Simulation summary

With TASK, we obtain for interstitial hydrogen near the interface between amorphous SiO2 and amorphous InGaZnO4 in model 2 (0.2 Å inside a-InGaZnO4 from interface 1, coordinated by 1 O (q = +1) or by 1 In and 1 Zn (q = -1)) (remark: one site in one model; shallow levels aren't counted; includes a wider rearrangement of the stack) a stable charge state at the a-InGaZnO4 VBM of 1 e and a stable charge state at the CBM of amorphous InGaZnO4 of -1 e.

With HSE06, we obtain for O vacancy with added H near the amorphous Al2O3/amorphous InGaZnO4 interface (at a depth of 6.6 Å in amorphous InGaZnO4 from interface 2) (remark: one site in one model; shallow levels aren't counted; the passivant doesn't stay bonded at the defect; includes a wider rearrangement of the stack) a stable charge state at the a-InGaZnO4 VBM of 3 e and a stable charge state at the CBM of amorphous InGaZnO4 of 1 e.